First-principles data

According to PBEsol, a pair made of Cu at a substitutional site and a Ru vacancy in hcp ruthenium metal (in the lowest form on its migration path) (remark: this method missed its lab check) has a V_rel of -5.1 Å³.

According to r2SCAN, a pair made of C substituting for As and O substituting for As in zinc blende aluminum arsenide [F-43m] (in its lowest form at each charge) (remark: the pair may not be bound; not checked against measurements) has a relaxation volume for q = -2, E_F at the VBM of -51.3 Å³, a ΔV_rel (q = -2, E_F = E_C) of -45.0 Å³, a minimum dE_f/dε over defect orientations for biaxial tensile strain in the (001) plane, q = -2, E_F at the VBM of 195 meV/%, a (dE_f/dε_∥)_max over orientations, (001) biaxial strain, tension positive, q = -2, E_F = E_VBM of 371 meV/%, a strain sensitivity of the defect formation energy under [110] uniaxial tensile stress, signed minimum over orientations (q = -2, Fermi level at VBM) of 47 meV/% and a max ∂E_form/∂ε for [110] uniaxial stress, tension positive, maximum taken over orientations, charge state q = -2, ε_F = VBM of 185 meV/%.

According to r2SCAN, Ti substituting for Si in 4H-silicon carbide [P63mc] (in its lowest form at each charge) (remark: not checked against measurements) has a relaxation volume for q = -1, E_F at the VBM of 7.2 Å³, a ΔV_rel (q = -1, E_F = E_C) of 6.8 Å³, a formation energy shift per percent of tensile biaxial (001) strain, q = -1, at E_F = E_V of -198 meV/%, a strain sensitivity of the defect formation energy under [100] uniaxial tensile stress, signed minimum over orientations (q = -1, Fermi level at VBM) of -90 meV/% and a max ∂E_form/∂ε for [100] uniaxial stress, tension positive, maximum taken over orientations, charge state q = -1, ε_F = VBM of -59 meV/%.

According to r2SCAN, I(i) migration in copper dialuminide (CuAl2) [I4/mcm] (on the way I takes a site of Al and pushes that atom out, at the highest saddle for diffusion along [001], I next to 7 Al and 4 Cu, host Al displaced off the lattice sites) (remark: rough, from a coarse k-mesh) has a V_rel of 48.8 Å³.

At the r2SCAN level, Zn at a substitutional site in diamond cubic silicon [Fd-3m] (in its lowest form at each charge) shows a relaxation volume for q = -1, E_F at the VBM of 1.5 Å³, a ΔV_rel (q = -1, E_F = E_C) of 4.3 Å³, a formation energy shift per percent of tensile biaxial (001) strain, q = -1, at E_F = E_V of -11 meV/%, a strain sensitivity of the defect formation energy under [110] uniaxial tensile stress, signed minimum over orientations (q = -1, Fermi level at VBM) of -32 meV/% and a max ∂E_form/∂ε for [110] uniaxial stress, tension positive, maximum taken over orientations, charge state q = -1, ε_F = VBM of 21 meV/%.

According to r2SCAN, a pair made of O substituting for As and a Ga monovacancy in ZB gallium(III) arsenide (in its lowest form at each charge) has a relaxation volume in charge state 0 of -29.0 Å³, a strain derivative of the formation energy in charge state 0 under tensile biaxial strain in the (001) plane of 150 meV/%, a rate of change of the formation energy with uniaxial-stress tensile strain along [110], q = 0, lowest value over orientations of 19 meV/% and a highest slope of formation energy vs. tensile strain among defect orientations, uniaxial stress along [110], charge 0 of 129 meV/%.

At the HSE06 level, Zn substituting for Cu in copper(I) oxide (Cu2O) [Pn-3m] (in its lowest form at each charge) (remark: not checked against measurements) shows a relaxation volume for q = +1, E_F at the VBM of 3.0 Å³, a ΔV_rel (q = +1, E_F = E_C) of 6.8 Å³, a formation energy shift per percent of tensile biaxial (001) strain, q = +1, at E_F = E_V of -6 meV/%, a strain sensitivity of the defect formation energy under [110] uniaxial tensile stress, signed minimum over orientations (q = +1, Fermi level at VBM) of -8 meV/% and a max ∂E_form/∂ε for [110] uniaxial stress, tension positive, maximum taken over orientations, charge state q = +1, ε_F = VBM of 4 meV/%.

According to DD-r2SCAN, Pd substituting for Zr in monoclinic zirconium dioxide [P21/c] (in its lowest form at each charge) (remark: not checked against measurements) has a relaxation volume for q = -1, E_F at the VBM of 3.7 Å³ and a ΔV_rel (q = -1, E_F = E_C) of 3.4 Å³.